r2SCAN+rVV10 run on polar Pca2₁ Hf0.5Zr0.5O2 containing Mn on 3.12% of cation sites together with compensating O-site vacancies on 1.56% of O sites, stress-free, one quasi-random Zr16Hf15MnO63 cell (remark: not checked against measurements) finished: mean optical dielectric constant = 4.89
r2SCAN run on tetragonal (P42/nmc) ZrO2 with La on 6.25% of the cation sites and compensating vacancies on 1.56% of the O sites, clamped to the polar phase's (001) plane at -2% biaxial strain, in its own lowest orientation, one quasi-random Zr30La2O63 cell (remark: not checked against measurements; the tetragonal cell is distorted, and is tetragonal only on average) finished: mean optical dielectric constant = 4.98
HSE06 run on samarium-doped tetragonal HfO2 (space group P42/nmc) with Sm on 6.25% of its cation sites and compensating vacancies on 1.56% of its O sites, stress-free, one quasi-random Hf30Sm2O63 cell (remark: not checked against measurements; the tetragonal cell is distorted, and is tetragonal only on average) finished: mean optical dielectric constant = 4.42
LDA run on polar orthorhombic (Pca21) HfO2 with Sc on 3.12% of the cation sites and H on 1.56% of the anion sites, stress-free, one quasi-random Hf31ScO63H cell (remark: not checked against measurements) finished: mean optical dielectric constant = 5.17
HSE06 run on lead-doped tetragonal Hf0.5Zr0.5O2 (space group P42/nmc) with Pb on 3.12% of its cation sites and compensating vacancies on 1.56% of its O sites, stress-free, one quasi-random Zr16Hf15PbO63 cell (remark: not checked against measurements; the tetragonal cell is distorted, and is tetragonal only on average; the cell is held, and may deform if free) finished: mean optical dielectric constant = 4.59
HSE06 run on polar orthorhombic (Pca21) ZrO2 with Dy on 18.8% of the cation sites and compensating vacancies on 4.69% of the O sites, stress-free, one quasi-random Zr26Dy6O61 cell (remark: not checked against measurements; the polar phase is strongly distorted; a more distorted form of the stress-free polar phase is lower) finished: mean optical dielectric constant = 4.48
PBEsol run on tetragonal (P42/nmc) ZrO2 with Al on 6.25% of the cation sites and compensating vacancies on 1.56% of the O sites, clamped to the polar phase's (111) plane at +2% biaxial strain, in its own lowest orientation, one quasi-random Zr30Al2O63 cell (remark: not checked against measurements; the tetragonal cell is distorted, and is tetragonal only on average) finished: mean optical dielectric constant = 5.36
PBEsol run on ZrO2, tetragonal, S.G. P42/nmc, clamped to the polar phase's (011) plane at +1% biaxial strain, in its own lowest orientation (remark: not checked against measurements) finished: mean optical dielectric constant = 5.52
HSE06 run on monoclinic (P21/c) Hf0.5Zr0.5O2 with La on 6.25% of the cation sites, Si on 3.12% of the cation sites and compensating vacancies on 1.56% of the O sites, stress-free, one quasi-random Zr15Hf14La2SiO63 cell (remark: not checked against measurements) finished: mean optical dielectric constant = 4.28
HSE06 run on tetragonal P42/nmc HfO2 co-doped with Al on 12.5% of cation sites and F on 6.25% of anion sites, stress-free, one quasi-random Hf28Al4O60F4 cell (remark: not checked against measurements; the tetragonal cell is distorted, and is tetragonal only on average; the cell is held, and may deform if free) finished: mean optical dielectric constant = 4.16
r2SCAN run on Si/Sn co-substituted ZrO2 (monoclinic, P21/c) with cation fractions of 6.25% and 6.25%, respectively, stress-free, one quasi-random Zr28Si2Sn2O64 cell (remark: not checked against measurements; the monoclinic phase is strongly distorted; a more distorted form of the stress-free monoclinic phase is lower) finished: mean optical dielectric constant = 4.72
r2SCAN run on monoclinic ZrO2 in P21/c symmetry with an Ce fraction of 6.25% on the cation sites, dopants occupying neighbouring cation planes in turn, the planes normal to c of the polar phase, stress-free, Zr30Ce2O64 cell (remark: not checked against measurements) finished: mean optical dielectric constant = 4.96